| Formula | Symmetry | System | Method | Remark | Result |
|---|---|---|---|---|---|
| EI fragmentation Ir(PF3)2 + e⁻ → [PF3]⁺ + Ir(PF3) + 2e⁻ (gas phase) | - | - | r2SCAN-D4//ωB97X-D3(BJ) | not checked against measurements | reaction threshold energy from thermochemistry at 0 K 12.80 eV |
| F interstitial defect in amorphous InGaZnO4 | - | fluoride site at q = -1, F–In bond lengths 2.21 and 2.32 Å, Fermi level at the CBM, referenced to ½F2 | HSE06 | a learned potential made the glass; not checked against measurements; one site in one model | E_f (q = -1) -2.97 eV |
| Ta(NH3)Cl4*-to-Ta(HCl)(NH2)Cl3* step on an ε-TaN(10-11) slab terminated by N atoms | - | - | rev-vdW-DF2 | this method puts whole depositions too far uphill | reaction energy with each species adsorbed separately 0.94 eV |
| Si3Ge:B (P-4m2, [B] = 7.5×10²⁰ cm⁻³, 2.08% of Si sites) | - | ordered alloy, periodic array of neutral dopants, site beside 4 Si, at the undoped r2SCAN lattice, site symmetry -42m, no spin-orbit coupling | HSE06 on r2SCAN geometries | this method missed its lab check; another form is close in energy, and other methods may prefer it | hole conductivity effective mass 0.344 m0; unscreened free-carrier plasma energy 1.74 eV |
| reactant complex of the gas-phase oxidative addition RhCp + CH3OH → RhH(CH3O)Cp | - | triplet spin state | r2SCAN-D4//ωB97X-D3(BJ) | not checked against measurements | 298 K enthalpy referenced to the isolated reactants -79.4 kJ mol⁻¹ |
| one added water molecule (whole or as two hydroxyls) in amorphous In-Zn oxide (In:Zn = 1:5) | - | at a site beside a void where it rests at charge 0 as two hydroxyls, with O bonded to Zn at 1.94 Å, Zn at 2.08 Å, Zn at 2.12 Å, and O bonded to Zn at 1.95 Å, Zn at 1.99 Å, Zn at 2.44 Å | DD-PBE0 | a learned potential made the glass; not checked against measurements, and a related check on crystals missed; one site in one model; includes a lasting rearrangement of the glass | relative energy of the two-OH form (intact molecule taken as zero) -0.92 eV |
| vacancy-compensated Y-doped Pca2₁ Hf0.5Zr0.5O2, Y on 6.25% of cation sites and vacancies on 1.56% of O sites | - | (111) film, -1% biaxial strain, Hf15Zr15Y2O63 SQS cell, homogeneous polarization switching via Pbcm with O crossing the cation planes | r2SCAN+rVV10 | not checked against measurements | energy barrier for polarization reversal 141.9 meV per formula unit; reaction energy of polarization switching, E_final − E_initial, without dopant rearrangement 6.5 meV per formula unit; Ps along c (ΔP/2) 65.8 μC cm⁻²; out-of-plane spontaneous polarization 38.7 μC cm⁻² |
| the gas-phase dissociation ZrCpH3⁺ (rearranged) → ZrH3 + Cp⁺ | - | - | ωB97M-V//ωB97X-D3(BJ) | not checked against measurements | fragmentation energy at 0 K 5.74 eV |
| zinc-blende ZnSe | F-43m | interstitial Si | DD-RSH-CAM | a lower state may be missing; a charge may not be stable; this method missed its lab check on levels | no-phonon line energy for hole trapping by the defect in charge state +1 1.92 eV; reorganization energy for hole capture by the q = +1 defect 0.90 eV; average phonon energy ⟨ħω⟩ for hole trapping at a defect of charge +1 20 meV; lower bound on the HR factor for hole capture at charge +1 46.1; classical activation barrier to radiationless hole capture at a centre of charge +1 0.29 eV; emission peak energy for radiative hole capture in charge state +1 1.02 eV |
| hydroxylated wurtzite ZnO(0001), with 5.6 bridging OH per nm² | - | C atom (bonded to 2 H, O and C) of intact adsorbed EtOH, coverage 0.92 per nm² | PBEsol ΔSCF on r2SCAN+rVV10 geometries | the slab has an unscreened polarization field; the slab's own field lowers the top's lines by roughly 0.2 eV against the substrate's; at best metastable, as a reacted form is lower; a bond of the surface opens | EB(C 1s) (adsorbate-free surface E_vac = 0, calibrated to one experimental line) 290.02 eV |
| nickel cluster (n = 5) on a monolayer MoSe2 support | - | minimum-energy configuration found, non-reacted with the surface | rev-vdW-DF2 | the same calculation in r2SCAN+rVV10 missed its lab check; rests on an intact structure that is metastable against reacting with the surface | −E_form per atom of the adsorbed cluster, relative to isolated adatoms (positive = stable) 0.11 eV; E_(N−1) + E1 − EN (adsorbed clusters and isolated adatom) 0.13 eV; per-atom energy with the bulk metal as zero 1.76 eV; reaction energy for dissociation into adsorbed fragments of 3 and 2 atoms 0.55 eV |
| Nb at the [001] Σ13 (510) symmetric tilt grain boundary in bcc Mo | - | replacing molybdenum 1.6 Å from the grain-boundary plane, one solute atom for every 0.76 nm² | r2SCAN | this method missed its lab check | impurity segregation energy with respect to the substitutional position in bulk Mo (negative = attractive) 0.00 eV |
| amorphous In-Ga oxide (In:Ga = 1:5) | - | Ga atom (with a share of the trapped electrons; neighbours O at 1.89, 1.91 and 2.02 Å; nearest metal Ga at 2.43 Å; 3.52 Å from the defect) at interstitial H (charge -1; as a hydroxyl; nearest metals Ga at 2.5 Å, In at 2.6 Å, Ga at 2.7 Å, Ga at 3.0 Å and Ga at 3.1 Å) | r2SCAN ΔSCF | not checked against measurements; a learned potential made the glass; metals trap two of the electrons, and in HSE06 such forms are almost never as stable as charge +1; without the cell's charged background, about 0.2 eV higher per unit of positive charge | Ga 2p chemical shift in binding energy, referenced to the average of all Ga sites in the defect-free film -0.67 eV |
| CuAl2 | I4/mcm | P bound to the Al vacancy, P with 2 Cu and 4 Al neighbors, including Al vacancy formation, chemical potentials from gaseous P2 for P and the pure element for Al | PBEsol on rescaled r2SCAN geometries | not checked against measurements | heat of solution without zero-point correction -0.66 eV; dissolution energy with r2SCAN zero-point correction -0.63 eV |
| Cu | Fm-3m | interstitial carbon at an intrinsic stacking fault on the (111) plane | PBEsol on r2SCAN geometries | not checked against measurements | ΔE_seg, most favourable site in the fault, negative values favouring segregation -0.206 eV |
| bare Pt(111) | - | reaction HfCl4 → HfCl3* + Cl* at a full inhibitor layer of ethanol (bound by EtOH → C2H5O* + ½ H2; 4.2 per nm²), less one molecule per cell,, 1.67 nm² cell | rev-vdW-DF2//r2SCAN+rVV10 | not checked against measurements; the inhibitors move aside, over an unknown barrier | final-state energy with products adsorbed, relative to reactants at infinite separation -0.75 eV |
| gaseous SiF3(SMe) | - | name: trifluoro(methanethiolato)silane | B2GP-PLYP-D3(BJ)//ωB97X-D3(BJ) | not checked against measurements | IE_v 10.21 eV; adiabatic IE 9.73 eV; EA_ad (anion is a loosely bound fragment complex) 0.73 eV; VDE (fragmented anion, loosely held together) 4.31 eV |
| vitreous Si4O5N2 | - | reaction Si-O + H2O → Si-OH + H-O of one molecule with one Si-O bond, at one Si–O–Si linkage of 94°, 1.64 Å breaking bond selected for a low-energy saddle point, target Si bonded to 3 O and 1 N, leaving O to 2 Si | r2SCAN+rVV10 | not checked against measurements; a learned potential made the glass | initial-state energy (molecule next to the bond) referenced to the free gas and the bare glass -0.58 eV |
| WZ GaN(0001) between N-terminated MoN(0001) plates with no voltage across them | - | film thickness 8 cation planes, NiAs-structured MoN strained in-plane to match the film, atomically sharp interfaces, single-domain state | r2SCAN+rVV10 | not checked against measurements; an electrode reconstructed; carriers spilled into the film in r2SCAN+rVV10, so barriers and fields reflect a pinned band edge, not the interface | polarisation along the film normal at mid-thickness as a proportion of its bulk value 104 % |
| SiBr2Cl_ads → SiBrCl_ads + Br_ads on silicon-terminated TiSi2(111) with the C54 structure | - | - | harmonic transition-state theory on RPBE//rev-vdW-DF2 | - | log10(k1/s⁻¹), forward step, T = 200 °C 12.0; log10(k1/s⁻¹), forward step, T = 300 °C 12.1; log10(k1/s⁻¹), forward step, T = 400 °C 12.1; log₁₀(k_−1/s⁻¹), reverse step, per site with θ = 1 for each reacting adsorbate, T = 300 °C 11.1 |
| ZnCl2 | P4_2/nmc | - | rev-vdW-DF2 | has imaginary modes | d_min(Cl-Zn) 2.296 angstrom |
| CpIr(CO)2/purge/NH3/purge sequence for thermal Ir ALD on Ir(211) | - | doses: 10 Pa for 2 s then 100 Pa for 10 s, with 5 s purges | a mean-field microkinetic model on rev-vdW-DF2 (worse than guessing on published processes) | this model missed its lab check; every site acts as a step edge in the model; the precursor already loosens a ligand as it lands; the model has no sink for the precursor's carbon, so any that stays limits growth; rests on which adsorbates are assumed to crowd each other; the precursor may go on decomposing, so the real window may end far lower; the film may be impure | ALD window lower temperature limit, 50–400 °C scan 300 °C |
| body-centered cubic Mo0.75Nb0.25 random alloy midway through 1/2[1-11] slip on the (110) plane | - | no solute enrichment or depletion | r2SCAN | rough | excess volume of the fault per unit area 0.19 angstrom |
| SiFBrI⁺ formation from gas-phase SiFClBrI (e⁻ + SiFClBrI → SiFBrI⁺ + Cl + 2e⁻) | - | - | ωB97M-V//ωB97X-D3(BJ) | not checked against measurements | reaction threshold energy from thermochemistry at 0 K 12.34 eV |
| (101) face of alpha-cristobalite SiO2 carrying 4.9 hydroxyls per square nanometre as single silanols | - | O atom (in C8H12HfNO2; bonded to C and Hf; accepting an H bond from O; one of 2 alike) of the adsorbed product of the step O-Hf(C5H5)(NMe2)2* + HCOOH → O-Hf(C5H5)(NMe2)(O2CH)* + HNMe2 (earlier: HfCp(NMe2)3 binds at O-H and loses NMe2 as HNMe2), surface coverage 0.61 nm⁻² | HSE06 ΔSCF on r2SCAN+rVV10 geometries | not checked against measurements; the product may have lower forms | O 1s core-level shift (CLS) from the line of O bound to C in gas-phase HCOOH -0.86 eV |
| SiClCH3 on the (110) surface of tungsten | - | - | RPBE//rev-vdW-DF2 | the same calculation in rev-vdW-DF2 missed its lab check; some starts fell apart, so it may be short-lived | E_f (vs. CH4(g), SiH4(g), HCl(g), H2(g)) -1.05 eV |
| ScAl7N8 | Cm | Ru at the Al position (Ru_{Al}), atomically ordered alloy, substitution at the 2a Wyckoff site, 4 neighbouring N atoms, average site–N distance 1.91 Å | r2SCAN | - | shortest Ru–N separation, defect charge 0 2.02 angstrom; distance of the Ru atom from the lattice site, charge 0 0.35 angstrom; shortest Ru–N separation, defect charge -2 2.17 angstrom; distance of the Ru atom from the lattice site, charge -2 0.31 angstrom; shortest Ru–N separation, defect charge -3 2.08 angstrom; distance of the Ru atom from the lattice site, charge -3 0.50 angstrom |
| orthorhombic Pca2₁ HfO2 | - | (101) epitaxial film, in-plane biaxial strain 0% | r2SCAN | not checked against measurements | a lattice parameter 5.246 angstrom; b-axis lattice constant 5.030 angstrom; cell length c 5.059 angstrom |
| NO on Al-terminated gamma-TiAl(110) | - | - | detailed balance with unit sticking on RPBE//rev-vdW-DF2 | the same calculation in rev-vdW-DF2 missed its lab check on binding energies | log10 of the desorption rate constant in s⁻¹ at 200 °C -12.6; log10 of the desorption rate constant in s⁻¹ at 300 °C -7.5; log10 of the desorption rate constant in s⁻¹ at 400 °C -3.8 |
| scandium-doped AlN, hexagonal BN-like polymorph with planarity enforced, 50% cation-site doping | - | -2% biaxial strain relative to the wurtzite phase's (0001) plane, one Al24Sc24N48 SQS cell | r2SCAN+rVV10 | - | effective coordination number around Al 3.5; mean bond distance of Al to its bonded neighbours 1.861 angstrom; effective coordination number around Sc 4.3; mean bond distance of Sc to its bonded neighbours 2.052 angstrom; effective coordination number around N 3.7; mean bond distance of N to its bonded neighbours 1.941 angstrom |
| isolated system of one neutral molybdenum atom and one neutral osmium atom | - | lowest state found, head-on (180° c.m. scattering), c.m. energies | scalar-relativistic PBE0 | not checked against measurements; lacks spin-orbit coupling, which matters here | classical turning point at 1 eV 1.693 angstrom; classical turning point at 3 eV 1.644 angstrom; classical turning point at 10 eV 1.529 angstrom; classical turning point at 30 eV 1.372 angstrom; classical turning point at 100 eV 1.157 angstrom |
| bare, unpassivated (100) TiN | - | surface Ti atom (bonded to 5 N, and to O of the adsorbate; 0.1 Å above the adsorbate-free surface's top heavy atom; one of 2 alike) beside intact adsorbed O2, surface coverage 0.86 nm⁻² | r2SCAN ΔSCF on r2SCAN+rVV10 geometries | its lab check passed, but had no case like this; its calibration, in a metal, may not carry over | Ti 2p3/2 core-level binding energy (CLBE, Fermi-level reference, aligned to one measured peak) 455.31 eV |